{"compound": "PdGeO3", "space_group": "C2/m", "method": "rev-vdW-DF2", "volume per atom [A^3/atom]": 12.5}
{"compound": "La2PbI2", "space_group": "R-3m", "method": "vdW-DF3-opt1", "volume per atom [A^3/atom]": 39.4}
{"compound": "CuPdCr2", "space_group": "P4/mmm", "method": "PBEsol", "ρ_calc [g cm⁻³]": 9.054, "⟨d_NN⟩ [angstrom]": 2.527, "unit-cell parameter a [angstrom]": 3.574, "c-axis length [angstrom]": 3.934, "Pd-site bond length averaged over the 12 nearest neighbours [angstrom]": 2.614}
{"compound": "Mo2MnMgO8", "space_group": "P2", "system": "+1% (010) biaxial strain, out-of-plane dimension fixed", "method": "r2SCAN", "calculated band-gap energy [eV]": 1.02}
{"compound": "BaMgAgGa2", "space_group": "F222", "method": "PET-OMat-S (machine-learned potential)", "min. optical phonon freq. at Γ (imag. as negative) [cm-1]": 35.78}
{"compound": "TaZr4N4", "space_group": "I4/m", "system": "(001) plane strained biaxially by +2%", "method": "r2SCAN", "DOS within ~0.2 eV of E_F [states/eV per atom]": 0.322, "energy relative to the unstrained structure [meV atom⁻¹]": 17.61, "⟨σ_∥⟩ (tension positive) [GPa]": 10.47}
{"compound": "AlInZn4O7", "space_group": "P63/mmc", "method": "mBJ", "m_e* [mₑ]": 0.40}
{"compound": "AgPd4La", "space_group": "F-43m", "method": "r2SCAN", "ν (Hill average)": 0.352, "longitudinal wave speed c_L in a polycrystal [km/s]": 4.244, "S-wave velocity of the polycrystalline material [km/s]": 2.026, "Debye temperature from elastic constants [K]": 257.0}
{"compound": "InPd2Zn", "space_group": "Fm-3m", "method": "r2SCAN", "second-order elastic constant C44 [GPa]": 57.05, "ν (Hill average)": 0.422}
{"compound": "Cu4ZrLi", "space_group": "F-43m", "method": "AM05", "DOS within ~0.2 eV of E_F [states/eV per atom]": 0.595}
{"compound": "Cu3SbTe4", "space_group": "Fmm2", "system": "I-42m order", "method": "PBEsol", "unit-cell parameter a [angstrom]": 8.513, "lattice parameter b [angstrom]": 8.536, "c-axis length [angstrom]": 11.99, "ρ_calc [g cm⁻³]": 6.274, "⟨d_NN⟩ [angstrom]": 2.573}
{"compound": "elpasolite YNaCs2Br6", "space_group": "Fm-3m", "method": "BLYP", "calculated smallest valence-to-conduction band gap at the same k-point [eV]": 4.063}
{"compound": "Mo15Nb", "space_group": "Pm-3m", "method": "HSE06", "volume per atom [A^3/atom]": 15.5}
{"compound": "C12H4F4At2O2", "space_group": "P-1", "method": "HSE06+D3(BJ)", "remark": "doubtful", "m_e* [mₑ]": 3.24}
{"compound": "BiO2", "space_group": "C2/c", "method": "GW (G0W0 from r²SCAN)", "calculated smallest valence-to-conduction band gap at the same k-point [eV]": 2.487, "measured": "optical gap 2.0 eV (monoclinic, powder, UV-Vis diffuse reflectance)"}
{"compound": "C12H8Br2AuN4", "space_group": "P-1", "system": "2.5 GPa", "method": "HSE06+D3(BJ)", "calculated band-gap energy [eV]": 0.00}